DFT results

With r2SCAN+rVV10, we obtain for Rb2Hg3Sn2F12 (R-3, no. 148) a ΔHf of -2.4 eV per atom. Calculations on ZnB2N2 (P-3m1) with r2SCAN+rVV10 yield a magnetic moment per atom of 0.0 μ_B/atom. Calculations on YSc3Ge2C (I4mm, no. 107) with r2SCAN meta-GGA yield a magnetic moment per atom of 0.0 μ_B/atom. With r2SCAN meta-GGA, we obtain for AgHg2NbF6 (P-31m, no. 162) a smallest principal plasma frequency ħω_p of 0.07 eV, a flat-surface absorptance averaged over the solar spectrum of 52 %, a localized surface plasmon resonance quality factor −ε1/ε2 at 633 nm of 0.90, a reflectivity at 633 nm of 48 % and a daylight transmittance at a film thickness of 10 nm of 75 %. With r2SCAN meta-GGA, we obtain for Ti3S4 (P63/m, no. 176) a magnetic moment per atom of 0.0 μ_B/atom. With DFT (PBEsol), we obtain for SrRhGe (P4/nmm) a phonon-limited electrical resistivity at 300 K in the lowest-resistivity direction of 23.13 micro-ohm cm, a resistivity anisotropy ρ_max/ρ_min of 1.76, a phonon-limited electrical resistivity at 77 K from the Ziman formula of 6.38 micro-ohm cm, a phonon-limited TCR at 300 K of 0.35 % per K, a Drude relaxation time at 300 K of 12.0 fs and a PBEsol plasma energy of 3.54 eV. Calculations on Ba2NiO3 (Immm, no. 71) (gap: HSE06, wavelength: 589, thickness: 500) with an independent-particle absorption spectrum (r2SCAN, shifted to HSE06's gap) yield a calculated energy of the absorption threshold above the fundamental gap of 0.83 eV, a real part of the complex refractive index at 589 nm of 2.17 and a double refraction for 589 nm light of 0.111. With r2SCAN+rVV10, we obtain for K2HfCl6 (potassium hexachlorohafnate) (I4/m, no. 87) a magnetic moment per atom of 0.0 μ_B/atom.